1. Hf5Ga6 (Cmmm): r2SCAN meta-GGA electrons per atom (filled shells, Hf 5d) 3.0, band centre from the Fermi level (filled shells, Hf 5d) -1.90 eV, electrons per atom (filled shells, Ga 4s) 1.0, band centre from the Fermi level (filled shells, Ga 4s) -7.24 eV, electrons per atom (filled shells, Ga 4p) 2.4, band centre from the Fermi level (filled shells, Ga 4p) -3.12 eV
2. C20H32Cl9In3P4 (P1): r2SCAN+rVV10 hole mass (at 5° from b) 1.9 m_e, hole mass (at 14° from the normal to the ab plane) 8.0 m_e, hole mass (at 13° from a) 18 m_e